Within r²SCAN, Cs2NaLaP2 (P21/m) is found to have a total magnetic moment per atom of 0.00 μ_B/atom. Within HSE06, lithium thioantimonate(III) (Li3SbS3) (R3c) is found to have a calculated smallest direct gap of 3.39 eV.